Calculated properties

amorphous InGaZnO4 of low density (5.53 g/cm³), O atom (bonded to 1 In, 1 Ga and 1 Zn; 3.69 Å from the defect) at interstitial H (charge -1; as a hydroxyl; nearest metals Zn at 2.5 Å, Ga at 2.6 Å, In at 2.7 Å, Zn at 2.8 Å and Ga at 3.0 Å)
functional: r2SCAN meta-GGA
remark: not checked against measurements; a learned potential made the glass; the structure isn't a minimum in HSE06; metals trap two of the electrons, and in HSE06 such forms are almost never as stable as charge +1; includes a lasting rearrangement of the glass; without the cell's charged background, about 0.2 eV higher per unit of positive charge; with the core hole its sign may differ
initial-state ΔBE(O 1s) vs. the O mean in the defect-free film: -0.12 eV
ΔE_B(O 1s, initial state) with respect to the same site in the defect-free cell: 0.18 eV

vacant O site near the boundary between non-crystalline SiO₂ and non-crystalline InGaZnO₄ (model 2), 2.3 Å from interface 1 on the amorphous InGaZnO₄ side
functional: HISS
remark: one site in one model; one charge is only metastable; the defect moves or rebonds away from this site; an unsure charge correction; a lower structure may be missing; the same calculation in HSE06 missed its lab check
E(+2/+1) − E_V, with E_V of amorphous InGaZnO₄: 5.55 eV

hexagonal cadmium selenide, Siᵢ, at the chemical-potential limit giving the lowest formation energy, Δμ(Si) = 0 eV (elemental reference)
functional: r2SCAN+rVV10 with HSE06 band edges
remark: a lower state may be missing; not checked against measurements
formation energy in the +2 charge state with the Fermi level at the valence band maximum: 0.53 eV
formation energy in the +1 charge state with the Fermi level at the valence band maximum: 2.00 eV
formation energy in the 0 charge state with the Fermi level at the valence band maximum: 3.34 eV
defect formation enthalpy with the Fermi energy at midgap: 2.12 eV

adlayer of N* on ScSi(010) (Sc/Si termination, c < a < b), periodic surface cell of 1.16 square nanometres
functional: optB88-vdW//rev-vdW-DF2
remark: not checked against measurements; the surface itself rearranges; at best metastable in rev-vdW-DF2; lies above a mixture of thinner and denser layers in rev-vdW-DF2
E_form per adsorbate (mean, 10.3 nm⁻², N₂(g) reference): -1.32 eV

CH₂CHC(O)CCHC(ads) → CHCHC(O)CCHC(ads) + H(ads) on the Mo(110) surface
functional: RPBE//rev-vdW-DF2
activation energy (E_a) relative to the adsorbed reactant state: 0.60 eV

reaction cyclo[CH2CH2CHCHCH]* → CpH* + H* on Ru/Si-terminated CsCl-type RuSi(110)
functional: harmonic transition-state theory on optB88-vdW//rev-vdW-DF2
remark: the same calculation in rev-vdW-DF2 missed its lab check on barriers
200 °C forward rate constant, log10(k/s⁻¹): 8.0
300 °C forward rate constant, log10(k/s⁻¹): 9.0
400 °C forward rate constant, log10(k/s⁻¹): 9.7
log10 of the site-normalized backward rate constant in s⁻¹ at unit coverages, 300 °C: 8.5

Ge (germanium) [Fd3̄m], Al dopant on the Ge lattice site at the Shockley partial with 30° between its line and Burgers vector, Burgers vector 1/6⟨112⟩, line along ⟨110⟩, glide plane (111), core structure: glide set, with its core atoms paired along the line, one defect per 16.1 Å of line
functional: HSE06 on r2SCAN geometries
remark: the same calculation in r2SCAN missed its lab check in Si; an electronic state is unsure
E_b to the dislocation (q = -1, E_b > 0 attractive): 0.24 eV

the gas-phase dissociative electron attachment e⁻ + Ir(hfac)(CO)2 → Ir(hfac)(CO)⁻ + CO, hfac: hexafluoroacetylacetonato
functional: ωB97M-V//ωB97X-D3(BJ)
remark: not checked against measurements
0 K thermochemical threshold energy: 0.40 eV

interstitial H in amorphous In-Zn oxide (In:Zn = 1:3), 153-atom sample no. 2, Fermi level at the conduction band minimum, against ½H2
functional: HSE06 hybrid DFT
remark: a learned potential made the glass; not checked against measurements
min. E_f over sites (charge state +1): -1.44 eV
most-stable-site formation energy (charge -1, only hydridic H counted at -1): 1.03 eV

diamond cubic silicon, Wᵢ, lowest-energy state along the hop path
functional: HSE06 hybrid DFT
remark: the same calculation in r2SCAN missed its lab check
principal value of the isotropic elastic dipole tensor, P, for q = 0 (positive = expansive): 1.5 eV

C54 TiSi2(001) / 7.7 Cl atoms per nm² / bcc Mo(110) junction, bottom-to-top sequence, commensurate at 4:11 surface unit cells, largest strain 2%, close-packed rows of consecutive crystals misoriented by 13°, indexed with a < b < c
functional: r2SCAN meta-GGA
remark: this method missed its lab check; an idealized interface; the parted faces rebuild; a lower structure may exist
W_sep at the weakest cut: 0.86 J/m²

ferroelectric LiTaO3 [R3c], Zr on Li's site
functional: HSE06 hybrid DFT
distance between Zr and its nearest neighbor O in the +3 charge state: 2.03 Å
off-centre displacement of the Zr atom at charge +3: 0.05 Å
distance between Zr and its nearest neighbor O in the +1 charge state: 2.10 Å
off-centre displacement of the Zr atom at charge +1: 0.27 Å

O in the Σ5 (001) twist grain boundary of FCC Ir, solute coverage of one atom per 0.74 nm²
functional: r2SCAN meta-GGA
remark: this method missed its lab check
solute binding energy at the most stable site relative to a substitutional site in bulk Ir, negative if bound: -1.39 eV

HfO2 [P42/nmc], Sc on Hf's site, in the growth that favours it most, with chemical potentials relative to the elements of -8.04 eV for Sc and -9.07 eV for Hf
functional: r2SCAN with HSE06 band edges
remark: not checked against measurements
formation energy in the +1 charge state with the Fermi level at the valence band maximum: 0.12 eV
formation energy in the 0 charge state with the Fermi level at the valence band maximum: 1.88 eV
formation energy in the -1 charge state with the Fermi level at the valence band maximum: 2.73 eV
defect formation enthalpy with the Fermi energy at midgap: -0.45 eV

a-Al₂O₃ with a surface OH coverage of 7.2 per nm², reaction O-H* + MoCl5 → O-MoCl4* + HCl at a full inhibitor layer of butanoic acid (bound by nPrCOOH + OH* → C4H7O2* + H2O; 4.5 per nm²), less one molecule per cell,, 1.11 nm² slab cell, gas phase at 10 Pa
functional: transition-state theory on r2SCAN+rVV10
remark: not checked against measurements; a surface atom is drawn up, over an unknown barrier; an unconfirmed saddle; one patch of a glass that a learned potential made; the reference layer relaxed to a lower form; the separated products may be too high; the slab has a lower form; with estimated vibrations
log10 of the net rate per site in s⁻¹ at 250 °C, for this reaction in the absence of competing ones: -5.4
log10 of the net rate per site in s⁻¹ at 400 °C, for this reaction in the absence of competing ones: -3.4
log10 of the net rate per site in s⁻¹ at 550 °C, for this reaction in the absence of competing ones: -2.8

Ta₂N (ditantalum nitride) [P3̄m1]
functional: r2SCAN meta-GGA
remark: not checked against measurements
squared Drude plasma frequency (ħω_p)² along a: 32.7 eV²
square of the intraband plasma energy along the c axis: 54.6 eV²